Task: estimate the RPBE ΔSCF on r2SCAN+rVV10 geometries result for a surface W atom (bonded to O and 10 W, and to Cl of the adsorbate; 1.2 Å below the adsorbate-free surface's top heavy atom; one of 3 alike) beside reacted HfCl4 (split into Cl3Hf (on O and W) and Cl (on W)) on W(110) with one threefold-site O atom per two top-layer W atoms (2×1 periodicity) (coverage 0.88 per nm²) (remark: its lab check passed, but had no case like this; other products may be lower).
Answer: W 4f7/2 BE (vs. E_F, one-point calibration to experiment) 31.58 eV and W 4f7/2 binding energy shift relative to the substrate peak 0.19 eV